{"formula": "amorphous indium gallium zinc oxide with an atomic ratio of In:Ga:Zn = 2:1:2", "case": "O atom (bonded to 1 In, 1 Ga and 1 Zn; 3.77 Å from the defect) at interstitial H (charge +1; as a hydroxyl; nearest metals Zn at 2.4 Å, In at 2.5 Å, Ga at 2.5 Å, Ga at 2.5 Å and Zn at 2.6 Å)", "xc": "r²SCAN", "remark": "not checked against measurements; a learned potential made the glass; without the cell's charged background, about 0.2 eV higher per unit of positive charge; with the core hole its sign may differ", "O 1s XPS binding energy shift (initial-state approximation) referenced to the mean of all O sites in the defect-free film [eV]": -0.22, "initial-state O 1s core-level binding energy shift relative to the same atom in the defect-free structure [eV]": 0.12}